First-principles data

## Mg2PtCu [P4/mmm]
DFT (PBEsol) results
shear modulus (Hill average): 28.45 GPa
Young's modulus (Hill average): 78.22 GPa
Drude plasma energy (mean over directions): 6.950 eV
Drude plasma energy (in the basal plane): 7.714 eV
Drude plasma energy (along c): 5.092 eV
resistivity times mean free path, ρλ (mean over directions): 10.14 10⁻¹⁶ Ω m²

## KGaSnS4 [I-4]
rev-vdW-DF2 results
shear modulus (Hill average): 10.85 GPa
Young's modulus (Hill average): 27.52 GPa
elastic constant C11: 42.84 GPa
elastic constant C12: 10.98 GPa
elastic constant C13: 12.79 GPa